Computed values

We ran BEEF-vdW on Cd2Sn2Bi3Sb [C2] (remark: doubtful: it includes the strain energy of another functional's geometry) and found that its alloy formation enthalpy from the I-42d parent compounds CdSnBi2 and CdSnSb2 is 0.198 meV/atom.